MS2 run on ScAlO3 (scandium aluminate) in R3c, no. 161 (remark: doubtful: it includes the strain energy of another functional's geometry) finished: E_form = -3.5 eV atom⁻¹
PET-OMat-S (machine-learned potential) run on Al12W in Im-3, no. 204 finished: E_form = -0.1 eV atom⁻¹
DFT-PBEsol run on NiCoCaAs2 in I-4m2, no. 119 finished: E_form = -0.7 eV atom⁻¹
DFT-PBE run on Al4CdMgO8 in F-43m, no. 216 finished: E_form = -2.7 eV atom⁻¹
DFT-PBE run on TiZr2HfSi4 in Pmm2, no. 25 (remark: doubtful: it includes the strain energy of another functional's geometry) finished: E_form = -0.5 eV atom⁻¹
DFT (LDA) run on PbTiS2Se2 in P3m1, no. 156 (remark: doubtful: it includes the strain energy of another functional's geometry) finished: E_form = -0.6 eV atom⁻¹
DFT-PBE run on ReSSe in Imm2, no. 44 (remark: doubtful: it includes the strain energy of another functional's geometry) finished: E_form = -0.2 eV atom⁻¹
DFT-PBEsol run on Ni8CoFe3 in Pmmm, no. 47 finished: E_form = -0.1 eV atom⁻¹
DFT (r2SCAN) run on Al10WNb in P312, no. 149 (remark: doubtful: it includes the strain energy of another functional's geometry) finished: E_form = -0.2 eV atom⁻¹
PET-OMAD-S (machine-learned potential) run on Ga7As3Sb4 in Cm, no. 8 finished: E_form = -0.2 eV atom⁻¹
SevenNet-l3i5 (machine-learned potential) run on CoIrRu in P3m1, no. 156 finished: E_form = 0.1 eV atom⁻¹
DFT (LDA) run on WSn2TeS8 in Pmm2, no. 25 (remark: doubtful: the cells may differ in a second way, such as a distortion that only some of them made, so their differences needn't come from the stated change) finished: E_form = -0.3 eV atom⁻¹
rSCAN run on ReW2TaSe8 in Pmm2, no. 25 (remark: doubtful: it includes the strain energy of another functional's geometry) finished: E_form = -0.6 eV atom⁻¹
optB88-vdW run on TiCrB3 in Cmcm (remark: doubtful: it includes the strain energy of another functional's geometry) finished: E_form = -0.6 eV atom⁻¹
SCAN run on Sn2Pb3Se5 in C2/m, no. 12 finished: E_form = -0.5 eV atom⁻¹
DFT-PBEsol run on ScGaO3 in R32, R32 order with 12% unlike pairs finished: E_form = -2.8 eV atom⁻¹